Eu2 Ga6 Zn11 [R$\bar{3}$m] by PBE+U → lattice constant a 9.447 Å, lattice constant c 13.26 Å
ordered In$_{0.75}$Ga$_{0.25}$Te$_{0.25}$Se$_{0.75}$ [P3m1], +2.4% biaxial strain in the (0001) plane by PBE+D3(BJ) → lattice constant a 4.126 Å, lattice constant c 32.88 Å, density 5.337 g/cm³, mean distance to the nearest neighbour 2.673 Å, shortest distance from Te to its first shell of neighbours 2.808 Å, longest distance from Te to its first shell of neighbours 2.810 Å
TiTaTe4 [P-3m1], -1.5% uniaxial strain along [11-20] by PBE+D3(BJ) → lattice constant a 3.658 Å, lattice constant c 13.02 Å, density 8.213 g/cm³, mean distance to the nearest neighbour 2.758 Å, shortest distance from Te to its first shell of neighbours 2.733 Å, longest distance from Te to its first shell of neighbours 2.790 Å
ordered W$_{0.5}$Mo$_{0.5}$STe [Pm], -1.6% uniaxial strain along [010] by PBE+D3(BJ) → lattice constant a 6.033 Å, lattice constant b 3.224 Å, lattice constant c 13.13 Å, density 7.798 g/cm³, mean distance to the nearest neighbour 2.517 Å, shortest distance from W to its first shell of neighbours 2.389 Å